Computed values

(100) Al3PAs2 surface in I-4m2, thickness t = 4.0 Å; revPBE; ionization energy: 5.64 eV
(11-20) ordered Mg0.5Zn0.5O surface in R-3m, thickness t = 4.6 Å; PBE+D3(BJ); ionization energy: 4.34 eV
(010) ordered Sn0.5Si0.5O2 surface in Cmmm, thickness t = 12.9 Å; HSE06@PBE; ionization energy: 8.59 eV
TiSSe in R3m, 2D form, 3-layer slab; LDA (remark: doubtful: the smearing may have much effect on the result); ionization energy: 6.32 eV
Ga2AlSb3 in P3m1, (11-20) surface, 6.6 Å film; GGA-PBE; ionization energy: 4.69 eV
(10-10) ZrSiC2 surface in P63mc, thickness t = 14.2 Å; GGA-PBEsol; ionization energy: 3.24 eV
(010) ordered GaAs0.8Sb0.2 surface in Cm, thickness t = 4.1 Å; HSE06@PBE; ionization energy: 5.48 eV
(110) In3PAs2 surface in C2221, thickness t = 17.1 Å; HSEsol; ionization energy: 5.28 eV
(11-20) ordered Ga0.5Al0.5P surface in R3m, thickness t = 3.9 Å; GGA-PBE; ionization energy: 5.70 eV
GaAl2P3 in P3m1, (11-20) surface, 5.8 Å film; GGA-PBEsol; ionization energy: 5.49 eV
(110) zinc blende Si0.5Ge0.5 surface, H-passivated thin film, t = 13.7 Å; rSCAN; ionization energy: 4.64 eV
(100) CdZn2S2Se surface in I-4m2, thickness t = 9.9 Å; PBEsol+D3(BJ); ionization energy: 5.77 eV
(101) hafnium dioxide surface in P42/nmc, thickness t = 11.9 Å; GGA-PBE; ionization energy: 6.78 eV
(11-20) InScZnO4 surface in R3m, thickness t = 3.4 Å; GGA-PBEsol; ionization energy: 6.02 eV
(100) ordered In0.5Al0.5N surface in Pna21, thickness t = 8.6 Å; GGA-PBE; ionization energy: 5.26 eV
GeSc2Se2Te2 in Imm2, (010) surface, 8.5 Å film; GGA-PBE; ionization energy: 4.71 eV
LiSbSe2 in P21/m, (010) surface, 11.5 Å film; GGA-PBE; ionization energy: 4.89 eV
boron monophosphide in Fmm2, 2D form, 2-layer slab; r2SCAN+rVV10; ionization energy: 5.10 eV
Ga2AlNP2 in Imm2, (100) surface, 5.4 Å film; HSE06@PBE; ionization energy: 5.49 eV
(001) zirconium orthogermanate surface in I41/a, thickness t = 5.3 Å; PBE+rVV10L; ionization energy: 7.41 eV
(100) ordered Ge0.5Si0.5O2 surface in P-421m, thickness t = 4.3 Å; HSEsol; ionization energy: 10.01 eV
(001) lanthanum orthotantalate surface in C2/m, thickness t = 14.2 Å; GGA-PBEsol; ionization energy: 6.18 eV
Cu3In2AlO6, film, in (100) orientation,, about 14 Å thick, orientation given in the ordered crystal's axes, with selenium in place of the outermost oxygen; GGA-PBE; ionization energy: 4.96 eV
gallium monosulfide in P63mc, 2D form, 2-layer slab; HSE06@PBE; ionization energy: 6.43 eV; vs lab value: GaS (P63/mmc): ionisation energy = 6.5 eV
(010) digold trioxide surface in Fdd2, thickness t = 9.7 Å; PW91; ionization energy: 6.49 eV
ordered W0.5Mo0.5S2 in Pmma, 2D form, layer count 1; HSE06@PBE; ionization energy: 5.98 eV
(110) dilithium metasilicate surface in Cmc21, thickness t = 9.2 Å; LDA; ionization energy: 7.12 eV
AgInTe2 in R3m, (11-20) surface, 9.3 Å film; GGA-PBE; ionization energy: 5.01 eV
SnBiSbTe4 in R3m, 2D form, layer count 1; rev-vdW-DF2; ionization energy: 5.21 eV
(11-20) MgScAlO4 surface in R3m, thickness t = 4.9 Å; revPBE; ionization energy: 5.14 eV
(001) rock salt zinc(II) oxide surface in Fm-3m, thickness t = 10.7 Å; WC; ionization energy: 5.17 eV; vs lab value: ZnO (P63mc): ionisation energy = 7.82 eV (photoemission threshold)
(010) Be3ZnSTeSe2 surface in Cm, thickness t = 11.4 Å; GGA-PBE; ionization energy: 5.83 eV